Calculated properties

r2SCAN gives Si on O's site in MgZnO2 (Pmc21) (an ordered alloy, on the 2a site with 2 Mg + 2 Zn neighbours at a mean 1.98 Å) a Bader charge of the Si atom (defect charge +6) of 3.31 e, a Bader charge of the Si atom (defect charge +4) of 2.40 e, a Bader charge of the Si atom (defect charge +3) of 2.32 e and a Bader charge of the Si atom (defect charge +2) of 2.20 e.
r2SCAN gives Ni3Si (Pm-3m) (L12 structure, in tension along [111], other stresses relaxed) (remark: this method missed its lab check; in r2SCAN an instability sets in before the peak) an ideal tensile strength (first peak of the true stress) of 34.4 GPa and a ratio of the ideal strength to the Young's modulus of 0.091.
r2SCAN+rVV10 gives a surface O atom (bonded to 2 Ta, and to Hf of the adsorbate; 1.9 Å below the adsorbate-free surface's top heavy atom; one of 2 alike) beside the adsorbed product of the step O-Hf(C5H5)(NMe2)2* + H2O → O-Hf(C5H5)(NMe2)(OH)* + HNMe2 (earlier: HfCp(NMe2)3 binds at O-H and loses NMe2 as HNMe2) on a-Ta₂O₅ functionalized with OH at 4.7 groups/nm² (θ = 0.79 nm⁻²) (remark: one small patch, and a learned potential made the glass; the surface is metastable, as it has a lower form; the product may have lower forms) a shortest bond length O-Ta of 2.05 Å, a longest bond length O-Ta of 2.07 Å and a bond length O-Hf (to the adsorbate) of 2.07 Å.
r2SCAN ΔSCF predicts that an O atom (neighbours Zn at 1.93 Å (which has 3 O), In at 2.19 Å (6 O), In at 2.20 Å (6 O), In at 2.32 Å (5 O); 2.56 Å from the defect) at an O vacancy (charge +2; the missing O was bonded to 2 In and 2 Zn; nearest metals Zn at 2.4 Å, In at 2.5 Å, Zn at 2.7 Å, In at 2.8 Å and Zn at 2.9 Å) in a-In-Zn-O (cation ratio In:Zn = 1:1) (remark: not checked against measurements; a learned potential made the glass; without the cell's charged background, about 0.2 eV higher per unit of positive charge) has a core-level O 1s binding-energy shift (relative to its element's mean in the defect-free film) of 0.42 eV.
r2SCAN+rVV10 gives one Kr atom in Ga₂O₃ glass (most stable site in a single supercell, center 2.22 Å from the nearest unperturbed host atom, shortest guest–host distance d(Kr–O) = 2.75 Å, static) (remark: a learned potential made the glass) a Bader charge of Kr of 0.01 e, a largest displacement of an atom of the glass of 0.53 Å and a strain energy of the glass of 0.59 eV.
r2SCAN gives MgZnO2 (Pmc21) with H on 1.56% of the O sites (6.6×10²⁰ cm⁻³) (ordered alloy, periodic array of neutral dopants, site beside 2 Mg and 2 Zn, at the undoped r2SCAN lattice, site symmetry m) (remark: the same calculation in HSE06 missed its lab check; another form is close in energy, and other methods may prefer it) a change from spin-orbit coupling in the optical effective mass (undoped host with as many electrons in rigid bands) of 0.0 %.
ωB97X-D3(BJ) predicts that the TS of the protolysis InF₃(g) + PH₃(g) → In(PH₂)F₂(g) + HF(g) (S = 0 pathway) has a H-F distance (forming bond) of 1.27 Å and a H-F Mayer bond order (forming bond) of 0.33.
r2SCAN with a full core hole gives an O atom (neighbours Zn at 1.95 Å (which has 4 O), Zn at 1.98 Å (3 O), Ga at 2.00 Å (4 O), Zn at 2.10 Å (4 O); 2.28 Å from the defect) at an O vacancy (charge 0; the missing O was bonded to 2 Ga and 2 Zn; nearest metals Ga at 1.5 Å, Zn at 1.5 Å, Ga at 1.9 Å, Zn at 2.9 Å and Ga at 3.5 Å) in a-Ga-Zn-O (cation ratio Ga:Zn = 1:2) (1 eV broadening applied, energy calibrant: measured ZnO peak) (remark: such values missed their lab check; a learned potential made the glass) an onset of the O K-edge absorption (where the cross-section reaches 0.25 Mb) of 531.26 eV, a centroid of the O K-edge absorption (over 528 to 548 eV) of 538.60 eV, a peak energy of the O K-edge absorption (1st of 4 peaks) of 533.5 eV, a peak energy of the O K-edge absorption (2nd of 4 peaks) of 536.7 eV, a peak energy of the O K-edge absorption (3rd of 4 peaks) of 539.5 eV and a peak energy of the O K-edge absorption (4th of 4 peaks) of 542.9 eV.
rev-vdW-DF2//r2SCAN+rVV10 gives the removal of one surface atom as H2O(g) on hydroxylated α-Al2O3(1-102), with 4.1 terminal OH and 4.1 bridging OH per nm², after adsorbing 4.9 HF per nm² (1.22 nm² surface cell) (remark: not checked against measurements; an upper bound; the starting surface has a lower form) a removal energy (at the easiest site found, with any ligands taken from the surface) of 0.70 eV.
rev-vdW-DF2 predicts that the reaction Rh(EtCp)(cod)* + O* → Rh(cyclo[C(CHCH3)CHCHCHCH])(cod)* + OH* on Rh(211) (cod: 1,5-cyclooctadiene) (remark: the barrier may be far too high, as the path may not begin at the reactant's lowest pose) has a C-H distance in the transition state (breaking bond) of 1.36 Å, a H-O distance in the transition state (forming bond) of 1.20 Å, a magnitude of the transition state's imaginary frequency (rigid slab) of 1405 cm-1, a net Bader charge on the adsorbate in the transition state of -0.80 e and a zero-point correction to the forward barrier of -0.21 eV.
ωB97X-D3(BJ) predicts that gaseous AsH2(hmds) (name: (bis(trimethylsilyl)amino)arsine) has a As-H distance (center to ligand) of 1.526 Å, a As-N distance of 1.848 Å, a H-As-H angle of 92 degrees, a smallest H-As-N angle of 98 degrees and a largest H-As-N angle of 99 degrees.
G0W0 from r2SCAN + r2SCAN relaxation energies gives an interstitial Ru atom in zircon (ZrSiO₄) (remark: a lower state may be missing; less sure for a partly filled d or f shell; an unsure finite-size correction; the host's gap may be too narrow; not converged with the cell's size; not checked against measurements) a transition level above valence band (+3/+2) of 2.13 eV.